{"formula": "CaPt₃P", "sg": "I4mm, No. 107", "case": "neutral interstitial P (Pᵢ), supercell size: 25 atoms", "xc": "GGA-PBEsol", "DOS within ~0.4 eV of E_F [states/eV per atom]": 0.435}
{"formula": "Zr2Pd2AlSb", "sg": "I-42d", "case": "(110) surface, 4.4 Å film", "xc": "HSE", "remark": "doubtful: it includes the strain energy of another functional's geometry", "γ_surf [J m⁻²]": 1.72}
{"formula": "Ta₂VMoC₂", "sg": "P3m1, No. 156", "case": "Mn substituting for vanadium (Mn_{V}), site fraction 1/4", "xc": "GGA-PBEsol", "substitution energy [eV]": 1.01}
{"formula": "CrRuIrGa", "sg": "F-43m", "xc": "BEEF-vdW", "remark": "not the ground state; doubtful: it includes the strain energy of another functional's geometry", "formation enthalpy [eV/atom]": -0.26}